Computed values

We ran HISS on the boron interstitial in zinc-blende SiGe in F-43m, no. 216 (ordered-alloy cell, spin magnetization 0 μB with defect charge +1 and 1 μB with defect charge 0, defect charge 0 taken in a metastable atomic arrangement) (remark: one charge is never the lowest (negative U); this method missed its lab check) and found that its transition level above valence band (+1/0) is 0.77 eV and its transition level below conduction band (+1/0) is 0.58 eV.
We ran DFT (r2SCAN) on a vacancy of Si next to interstitial O in diamond cubic Si in Fd-3m (in its lowest form at each charge) and found that its transition level above valence band (0/-1) is 0.64 eV, its pressure coefficient of the transition level's height above the valence band (0/-1) is 13 meV/GPa and its pressure coefficient of the transition level's depth below the conduction band (0/-1) is -31 meV/GPa.
We ran hybrid DFT (HSE06) on N on C's site next to a vacancy of C in C in Fd-3m (in its lowest form at each charge) and found that its transition level above valence band (0/-1) is 2.61 eV, its pressure coefficient of the transition level's height above the valence band (0/-1) is -1 meV/GPa and its pressure coefficient of the transition level's depth below the conduction band (0/-1) is 6 meV/GPa.
We ran DD-RSH-CAM on Y on Hf's site in HfZrO4 in Cmmm (remark: a lower state may be missing; this method missed its lab check) and found that its transition level above valence band (0/-1) is 1.34 eV and its transition level below conduction band (0/-1) is 5.11 eV.
When an iron-on-cadmium substitution in wurtzite CdS in P63mc, no. 186 is calculated with r2SCAN+rVV10 with HSE06 band edges (remark: less sure for a partly filled d or f shell; this method missed its lab check), the transition level above valence band (+1/0) is 1.17 eV and the transition level below conduction band (+1/0) is 1.06 eV.
We ran hybrid DFT (HSE06) on the nitrogen-on-oxygen substitutional defect in InGaZnO4 (amorphous) (oxygen site, nearest neighbors in the defect-free cell: Ga 1.89 Å, Zn 2.07 Å, In 2.13 Å, Zn 2.15 Å) (remark: a learned potential made the glass; not checked against measurements, and a related check on crystals missed; one site in one model) and found that its transition level above valence band (+1/-1) is 1.84 eV.
We ran r2SCAN+rVV10 with HSE06 band edges + a hydrogenic model with r2SCAN's band mass on a hafnium-on-antimony substitution in alpha-Sb2Te3 (remark: an unsure finite-size correction; spin-orbit coupling matters here, and is left out; less sure for a partly filled d or f shell; this method missed its lab check) and found that its transition level above valence band (+1/0) is 0.43 eV and its transition level below conduction band (+1/0) is 0.00 eV.
We ran DD-RSH-CAM on a manganese-on-yttrium substitution in YAl3N4 in Cm, no. 8 (ordered phase of the alloy) (remark: less sure for a partly filled d or f shell; this method missed its lab check) and found that its transition level above valence band (+1/0) is 1.16 eV, its transition level below conduction band (+1/0) is 3.11 eV, its transition level above valence band (0/-1) is 2.13 eV and its transition level below conduction band (0/-1) is 2.14 eV.
We ran DFT (r2SCAN) on Au on Si's site in 4H-SiC in P63mc (in its lowest form at each charge) (remark: not checked against measurements) and found that its transition level above valence band (+1/0) is 0.34 eV, its pressure coefficient of the transition level's height above the valence band (+1/0) is 4 meV/GPa and its pressure coefficient of the transition level's depth below the conduction band (+1/0) is -2 meV/GPa.
We ran DD-RSH-CAM on substitutional gadolinium in diamond-cubic Ge in Fd-3m, no. 227 (remark: an unsure finite-size correction; not converged with the cell's size; spin-orbit coupling matters here, and is left out; may be too deep; a charge may not be stable; a less sure level; this method missed its lab check; 4f levels left out) and found that its transition level above valence band (+1/0) is 0.00 eV and its transition level below conduction band (+1/0) is 0.71 eV.
We ran dielectric-dependent range-separated hybrid r2SCAN on substitutional N on the Si site in freestanding MoSi2N4 monolayer (remark: an unsure charge correction; such values missed their lab check) and found that its transition level above valence band (-1/-2) is 2.59 eV, its transition level below conduction band (-1/-2) is 0.26 eV and its transition level relative to the vacuum level (-1/-2) is -3.44 eV.
We ran PBEsol on r2SCAN geometries on an extra Na atom in organosilicate glass (SiCOH) with CH2 as a quarter of its bridges (mean over cells' lowest sites) (remark: not checked against measurements; the glass is a bond-switching model; charge or spin leaves the guest in some cells) and found that its transition level above valence band (+1/0) is 4.38 eV.
When a carbon-on-oxygen substitution in α-BeO is calculated with hybrid DFT (HSE06) (remark: the host's gap may be too narrow), the transition level above valence band (+4/+3) is 1.83 eV, the transition level below conduction band (+4/+3) is 7.74 eV, the transition level above valence band (+1/0) is 2.93 eV, the transition level below conduction band (+1/0) is 6.63 eV, the transition level above valence band (0/-1) is 4.20 eV and the transition level below conduction band (0/-1) is 5.37 eV.
When an osmium-on-aluminum substitution in wurtzite AlN (ground-state structure at each charge state q) is calculated with DD-r2SCAN (remark: not checked against measurements), the transition level above valence band (0/-1) is 4.35 eV, the pressure coefficient of the transition level's height above the valence band (0/-1) is 11 meV/GPa and the pressure coefficient of the transition level's depth below the conduction band (0/-1) is 33 meV/GPa.
We ran r2SCAN+rVV10 + spin-orbit coupling on Cl on S's site in free-standing monolayer GaS (remark: such values missed their lab check) and found that its transition level above valence band (+1/0) is 1.84 eV, its transition level below conduction band (+1/0) is 0.96 eV, its transition level relative to the vacuum level (+1/0) is -4.65 eV, its transition level above valence band (0/-1) is 2.09 eV, its transition level below conduction band (0/-1) is 0.71 eV and its transition level relative to the vacuum level (0/-1) is -4.40 eV.
When Na on B's site in zinc-blende BP in F-43m is calculated with hybrid DFT (HSE06) (remark: not converged with the cell's size), the transition level above valence band (+1/0) is 0.55 eV, the transition level below conduction band (+1/0) is 1.42 eV, the transition level above valence band (0/-1) is 1.34 eV and the transition level below conduction band (0/-1) is 0.62 eV.
We ran hybrid DFT (HSE06) on a lead-on-zirconium substitution in ZrO2 in P42/nmc, no. 137 (remark: spin-orbit coupling matters here, and is left out; the host's gap may be too narrow) and found that its transition level above valence band (0/-2) is 3.04 eV and its transition level below conduction band (0/-2) is 2.70 eV.
When O2-for-Se substitution in a suspended 2H-MoSe2 monolayer is calculated with dielectric-dependent range-separated hybrid r2SCAN (remark: such values missed their lab check), the transition level above valence band (0/-1) is 2.27 eV, the transition level below conduction band (0/-1) is 0.17 eV and the transition level relative to the vacuum level (0/-1) is -3.71 eV.
When the Si adatom defect in free-standing monolayer MoS2 (2H phase) is calculated with hybrid DFT (HSE06) (remark: the carrier is lower when delocalised; such values missed their lab check), the transition level above valence band (0/-1) is 2.56 eV, the transition level below conduction band (0/-1) is -0.34 eV and the transition level relative to the vacuum level (0/-1) is -3.81 eV.
We ran dielectric-dependent range-separated hybrid r2SCAN on Mo on Hf's site in free-standing monolayer 1T-HfSe2 (remark: depends on the cell's size; such values missed their lab check) and found that its transition level above valence band (+2/0) is -0.01 eV, its transition level below conduction band (+2/0) is 2.07 eV and its transition level relative to the vacuum level (+2/0) is -6.50 eV.
When As on O's site in beta-Ga2O3 in C2/m (on the O site with 3 Ga neighbours at a mean 1.87 Å, net spin 1 μB at charge +2 and 0 μB at charge +1, in a metastable form at charge +2) is calculated with HISS (remark: one charge is never the lowest (negative U); this method missed its lab check), the transition level above valence band (+2/+1) is 1.73 eV and the transition level below conduction band (+2/+1) is 3.67 eV.
We ran HSE06 on r2SCAN geometries on an extra Ga atom in organosilicate glass (SiCOH) with one methyl group to each Si (mean over cells' lowest sites) (remark: not checked against measurements; the glass is a bond-switching model) and found that its transition level above valence band (+1/0) is 4.61 eV.
We ran DD-PBE0 on r2SCAN geometries on Al_i in amorphous Zn2SiO4 (ground-state site in each structural model, averaged over models) (remark: not checked against measurements; a learned potential made the glass; a charge between them is left out, as it didn't stay on the guest) and found that its transition level above valence band (+3/+1) is 4.09 eV.
When a vacancy of N in Si2N2O in Cmc21 (in its lowest form at each charge) is calculated with hybrid DFT (HSE06) (remark: the same atoms are lower as another defect; not checked against measurements), the transition level above valence band (+1/0) is 2.99 eV, the pressure coefficient of the transition level's height above the valence band (+1/0) is 25 meV/GPa and the pressure coefficient of the transition level's depth below the conduction band (+1/0) is 33 meV/GPa.